Relaxed structures from a DFT study of the gas-phase abstraction Nb(CH3)3Cl2 + CH3 → Nb(CH2)(CH3)2Cl2 + CH4

They can include metastable forms and fragments. Learned potentials proposed many of the starting structures.

A free molecule (3 C, 2 Cl, 8 H and 1 Nb atoms, doublet), relaxed in ωB97X-D3(BJ):
14
pbc="F F F"
Nb -0.148 -0.07 0.086
C -1.801 -0.827 1.05
H -1.98 -0.698 2.129
H -2.589 -1.396 0.533
C 0.106 -0.348 -2.009
H -0.149 -1.386 -2.277
H 1.176 -0.186 -2.231
H -0.499 0.355 -2.598
C 1.335 1.009 1.169
H 1.891 1.624 0.439
H 2.033 0.342 1.693
H 0.844 1.685 1.887
Cl -1.241 1.955 -0.296
Cl 1.022 -2.059 0.424

The reactants' complex (4 C, 2 Cl, 12 H and 1 Nb atoms, doublet), relaxed in ωB97X-D3(BJ):
19
pbc="F F F"
Nb 0.648 0.678 0.043
C 0.526 -0.424 -1.773
H 1.458 -0.999 -1.904
H 0.364 0.227 -2.644
H -0.314 -1.133 -1.679
C 2.503 1.521 0.657
H 3.104 0.822 1.255
H 3.067 1.82 -0.243
H 2.292 2.429 1.249
C -1.077 0.874 1.272
H -1.761 0.049 1.009
H -0.783 0.763 2.329
H -1.585 1.837 1.124
Cl 1.13 -1.316 1.142
Cl 0.155 2.656 -1.06
C -2.426 -2.434 -0.197
H -3.296 -2.136 0.392
H -1.467 -2.61 0.295
H -2.537 -2.624 -1.267
